Formula; Case; Method; Remark; Result
thermal ALD of NiAl on Al/Ni-terminated NiAl(110) from Ni(dmap)2, then AlH3(N(CH3)3); doses: 10 Pa for 2 s then 100 Pa for 10 s, with 5 s purges, dmap: 1-dimethylamino-2-propoxide; a mean-field microkinetic model on r2SCAN+rVV10//rev-vdW-DF2 (worse than guessing on published processes); "this model missed its lab check; growth from the precursor alone may be false; the model has no sink for the precursor's carbon, so any that stays limits growth; unlimited, CVD-like growth from an endless supply of gas, off the film's composition, with solid C favoured; the amount may depend on the film's assumed reach; the co-reactant alone keeps depositing its own metal; not yet steady"; "net growth per cycle of aluminum at a deposition temperature of 300 °C 95000 atoms/nm²; net growth per cycle of nickel at a deposition temperature of 300 °C 31 atoms/nm²"
thermal ALD of Ni2Al3 on Al-terminated Ni2Al3(10-11) from NiCp(NO), then Al(CH3CH(CH2)CH3)3; doses: 10 Pa for 2 s then 100 Pa for 10 s, with 5 s purges; a mean-field microkinetic model on RPBE//rev-vdW-DF2 (worse than guessing on published processes); "this model missed its lab check; growth from the precursor alone may be false; the model has no sink for the precursor's carbon, so any that stays limits growth; no growth of Ni2Al3, with solid AlN favoured; that may be false, as this functional puts deposition too far uphill"; "net growth per cycle of aluminum at a deposition temperature of 100 °C 0.00 atoms/nm²; net growth per cycle of nickel at a deposition temperature of 100 °C 0.00 atoms/nm²; net growth per cycle of aluminum at a deposition temperature of 200 °C 0.00 atoms/nm²; net growth per cycle of nickel at a deposition temperature of 200 °C 0.0055 atoms/nm²"
thermal ALD of RuAl on Al/Ru-terminated RuAl(110) from RuH2(PF3)4, then AlH(CH3)2; doses: 10 Pa for 2 s then 100 Pa for 10 s, with 5 s purges; a mean-field microkinetic model on rev-vdW-DF2 (worse than guessing on published processes); "this model missed its lab check; growth from the precursor alone may be false; no growth of RuAl, with solid C favoured; that may be false, as this functional puts deposition too far uphill; the precursor alone deposits more if its residues can form a compound; not yet steady"; "net growth per cycle of aluminum at a deposition temperature of 200 °C 0.042 atoms/nm²; net growth per cycle of ruthenium at a deposition temperature of 200 °C 0.00 atoms/nm²"
thermal Al₃Ti ALD with the precursor Ti(CH₃)Cl₃ pulsed before the co-reactant AlH₃(N(CH₃)₃) on aluminum-terminated Al₃Ti(110); doses: 10 Pa for 2 s then 100 Pa for 10 s, with 5 s purges; a mean-field microkinetic model on rev-vdW-DF2 (worse than guessing on published processes); "this model missed its lab check; growth from the precursor alone may be false; the model has no sink for the precursor's carbon, so any that stays limits growth; saturation is unsure, as dense layers rebuild the surface; the cycles deposit an excess of the co-reactant's metal, off the film's composition, with solid AlN favoured; the co-reactant alone keeps depositing its own metal; not yet steady"; "net growth per cycle of aluminum at a deposition temperature of 300 °C 2.4e+06 atoms/nm²; net growth per cycle of titanium at a deposition temperature of 300 °C 3.3 atoms/nm²"